Computed values

## monoclinic Mo₁₂AlTi (P2/m, monoclinic)
mBEEF results
remark: doubtful: it includes the strain energy of another functional's geometry
enthalpy of mixing ΔH_mix from the R-3m end members TiMo₆ and AlMo₆: 1.723 meV/atom